At the DFT-LDA level, a (001) film of Sr3Rh4Zn2 (about 8 Å thick (on the ordered crystal's own axes), with Pt for the outermost Rh) shows a vacuum work function of 3.17 eV.

According to HSE06 hybrid DFT, the (110) surface plane of BaPdSn in P213 (film thickness 10.0 Å) has a vacuum work function of 2.63 eV.

According to DFT (PBEsol), the (110) surface plane of Y3Rh2Ag in P4/mmm (film thickness 9.6 Å) has a vacuum work function of 3.46 eV.

According to DFT (PBEsol), the (10-10) surface plane of AgAl5 in P-3m1 (film thickness 5.0 Å) has a vacuum work function of 4.20 eV.

At the r2SCAN meta-GGA level, the (10-10) surface plane of PdPtGe in P63mc (film thickness 14.2 Å) shows a vacuum work function of 4.76 eV.

According to r2SCAN meta-GGA, the (100) surface of Ta4N5 in I4/m (3.4 Å film) has a vacuum work function of 3.02 eV.

At the v2-sregTM level, the (0001) surface plane of Fe3Si in P63/mmc (film thickness 4.1 Å) shows a vacuum work function of 4.95 eV.

At the r2SCAN meta-GGA level, the (100) surface plane of Mg2LaPt2 in I4/mmm (film thickness 10.2 Å) shows a vacuum work function of 3.50 eV.